DFT results

We ran r2SCAN on cubic diamond (C) (remark: without LO-TO splitting) and found that its top zone-centre optical mode is 1323 cm⁻¹. Experimentally, it has a highest zone-centre phonon of 1332 cm⁻¹ (diamond, single crystal, Raman). When ordered Sc0.5In0.5N (Pmm2) ((001) in-plane biaxial strain of +1.5%, no out-of-plane cell relaxation) is calculated with PBE, the electron effective mass m* is 0.18 mₑ. When MnPO3 (C2/m) is calculated with LDA+U, the electron effective mass m* is 0.72 mₑ. We ran WC on TiCrAlC (P-3m1) (biaxially strained by +1% in the (0001) plane) and found that its average DOS within approximately ±0.2 eV of the Fermi level is 0.460 states/eV per atom, its elastic strain energy is 2.567 meV per atom and its ⟨σ∥⟩ (tension positive) is 3.404 GPa.